DFT results

DFT-r2SCAN predicts that Mn2ThSi2 (I4/mmm, #139) has a mass per unit volume of 7.49 g/cc, a ΔE vs. competing phases of -104 meV per atom, an E_coh of 4.98 eV per atom and a DOS at the Fermi level of 0.36 per eV per atom.
r2SCAN+rVV10 predicts that Sn2TeS (P21/m) has a ΔEf of -0.37 eV per atom.
r2SCAN0 predicts that Lu2BaO4 (Pnma, #62) has a total magnetic moment per atom of 0.00 μB/atom.
DFT-PBEsol predicts that Mn5Co6Ga (Cmmm) has an average phonon-limited current spin polarization of 72 %, a phonon-limited current spin polarization P, maximized over direction of 75 %, an absolute value of the average spin polarisation of the phonon-limited current of 72 % and a phonon-limited electrical resistivity at 300 K in the lowest-resistivity direction of 30.78 micro-ohm cm.